First-principles data

compound & case & functional & remark & result \\
\hline
amorphous phase of InGaZnO4 (270 K/ps quench) & O atom (bonded to 2 In and 1 Zn at 1.92 to 2.20 Å), melt-quench model no. 1, without defects & LAK on r²SCAN geometries & such values missed their lab check; a learned potential made the glass & quadrupole coupling C_Q of ¹⁷O 3.61 MHz \\
a parallel bilayer of MoSe2 in AbA BcB stacking & at -4% biaxial strain, sites lettered from the bottom, anions in capitals & HSE06 on r²SCAN+rVV10 geometries & not checked against measurements & valence band maximum relative to the vacuum above (at K) -5.568 eV; share of the valence band maximum on layer 1 from the bottom 0.00 %; share of the valence band maximum on layer 2 from the bottom 100 %; conduction band minimum relative to the vacuum above (at 0.56 of the way from Γ to K) -3.848 eV; share of the conduction band minimum on layer 1 from the bottom 55 %; share of the conduction band minimum on layer 2 from the bottom 45 % \\